Simulation summary

When ordered Mg₀.₂₅Cd₀.₇₅Se₀.₇₅Te₀.₂₅ (112̄0) (P3m1, no. 156) (4.4 Å film) is calculated with r2SCAN, the surface energy is 0.3 J/m².

When CdHg₂Te₃ (010) (Cc, no. 9) (6.9 Å film) is calculated with HISS (remark: doubtful: it includes the strain energy of another functional's geometry), the surface energy is 0.2 J/m².